DFT results

r²SCAN+rVV10 predicts that NaHf2Te4 (P2/m) has a bare Drude plasma energy of 3.01 eV, a smallest principal Drude plasma energy ħω_p of 0.78 eV, a first (lowest) plasmon energy of 0.92 eV, an interband absorption edge of 0.96 eV, a width of the transparent region above the plasmon frequency of 0.04 eV and an αs (opaque sample) of 65 %.

r²SCAN+rVV10 predicts that Pt3Au3Te8 (R-3m) has a bare Drude plasma energy of 2.67 eV, a smallest principal Drude plasma energy ħω_p of 2.61 eV, a first (lowest) plasmon energy of 16.89 eV, an αs (opaque sample) of 49 %, a luminous transmittance T_lum for a 10 nm thin film of 30 % and a hyperbolic window width of 0.00 eV.

r²SCAN predicts that Nd3InC (Pm-3m) has a bare Drude plasma energy of 1.60 eV, a first (lowest) plasmon energy of 7.27 eV, an αs (opaque sample) of 52 %, a luminous transmittance T_lum for a 10 nm thin film of 23 % and a mean imaginary part of the interband dielectric function from 800 to 2500 nm of 22.

r²SCAN predicts that BaFeAl3 (Pm-3m) has a bare Drude plasma energy of 2.22 eV, a first (lowest) plasmon energy of 12.27 eV, an αs (opaque sample) of 55 %, a luminous transmittance T_lum for a 10 nm thin film of 19 % and a mean imaginary part of the interband dielectric function from 800 to 2500 nm of 11.

r²SCAN predicts that Ca2Pd4AlGe3 (P-4m2) has a bare Drude plasma energy of 4.99 eV, a smallest principal Drude plasma energy ħω_p of 3.84 eV, a first (lowest) plasmon energy of 13.12 eV, a plasmonic quality factor −ε1/ε2 at 633 nm of 0.81, an αs (opaque sample) of 31 % and a luminous transmittance T_lum for a 10 nm thin film of 38 %.

r²SCAN gives Sc2MgZn3 (P4/mmm) a bare Drude plasma energy of 4.36 eV, a smallest principal Drude plasma energy ħω_p of 4.28 eV, a first (lowest) plasmon energy of 13.24 eV, a plasmonic quality factor −ε1/ε2 at 633 nm of 0.27, an αs (opaque sample) of 39 % and a luminous transmittance T_lum for a 10 nm thin film of 25 %.

r²SCAN gives IrPd3Al4 (R3) a bare Drude plasma energy of 4.19 eV, a smallest principal Drude plasma energy ħω_p of 3.77 eV, a first (lowest) plasmon energy of 19.48 eV, an αs (opaque sample) of 47 %, a luminous transmittance T_lum for a 10 nm thin film of 30 % and a hyperbolic window width of 0.00 eV.

r²SCAN predicts that Mg3Ga2Al2 (Immm) has a bare Drude plasma energy of 8.03 eV, a first (lowest) plasmon energy of 13.53 eV, a plasmonic quality factor −ε1/ε2 at 633 nm of 1.0, an αs (opaque sample) of 18 %, a luminous transmittance T_lum for a 10 nm thin film of 12 % and a hyperbolic window width of 0.00 eV.

r²SCAN gives Dy9Sb5O5 (P4/n) a bare Drude plasma energy of 2.34 eV, a smallest principal Drude plasma energy ħω_p of 1.08 eV, a first (lowest) plasmon energy of 1.09 eV, a width of the transparent region above the plasmon frequency of 0.00 eV, an αs (opaque sample) of 66 % and a luminous transmittance T_lum for a 10 nm thin film of 46 %.

r²SCAN+rVV10 gives Cu2InSnSe4 (I-42m) a bare Drude plasma energy of 2.00 eV, a smallest principal Drude plasma energy ħω_p of 1.27 eV, a first (lowest) plasmon energy of 0.66 eV, an interband absorption edge of 0.87 eV, a width of the transparent region above the plasmon frequency of 0.21 eV and an αs (opaque sample) of 70 %.

r²SCAN predicts that V2MnRu (Fm-3m) has a bare Drude plasma energy of 4.59 eV, a first (lowest) plasmon energy of 10.57 eV, an αs (opaque sample) of 38 %, a luminous transmittance T_lum for a 10 nm thin film of 16 % and a mean imaginary part of the interband dielectric function from 800 to 2500 nm of 54.

r²SCAN predicts that TaVGe (P-62m) has a bare Drude plasma energy of 1.78 eV, a smallest principal Drude plasma energy ħω_p of 1.72 eV, a first (lowest) plasmon energy of 20.53 eV, an αs (opaque sample) of 44 %, a luminous transmittance T_lum for a 10 nm thin film of 15 % and a hyperbolic window width of 0.00 eV.

r²SCAN predicts that Ag3Zn (P4/mmm) has a bare Drude plasma energy of 8.89 eV, a plasmonic quality factor −ε1/ε2 at 633 nm of 6.5, an αs (opaque sample) of 11 %, a luminous transmittance T_lum for a 10 nm thin film of 49 %, a hyperbolic window width of 0.00 eV and a mean imaginary part of the interband dielectric function from 800 to 2500 nm of 15.

r²SCAN predicts that TaRhIr (P63/mmc) has a bare Drude plasma energy of 3.90 eV, a smallest principal Drude plasma energy ħω_p of 3.17 eV, a first (lowest) plasmon energy of 10.70 eV, an αs (opaque sample) of 45 %, a luminous transmittance T_lum for a 10 nm thin film of 13 % and a hyperbolic window width of 0.00 eV.

r²SCAN predicts that Nb3WMo (C2/m) has a bare Drude plasma energy of 7.07 eV, a smallest principal Drude plasma energy ħω_p of 6.58 eV, a first (lowest) plasmon energy of 14.03 eV, a plasmonic quality factor −ε1/ε2 at 633 nm of 0.14, an αs (opaque sample) of 32 % and a luminous transmittance T_lum for a 10 nm thin film of 18 %.

r²SCAN predicts that BaRh4P2 (P42/mnm) has a bare Drude plasma energy of 3.93 eV, a smallest principal Drude plasma energy ħω_p of 2.76 eV, a first (lowest) plasmon energy of 22.45 eV, a plasmonic quality factor −ε1/ε2 at 633 nm of 0.26, an αs (opaque sample) of 39 % and a luminous transmittance T_lum for a 10 nm thin film of 21 %.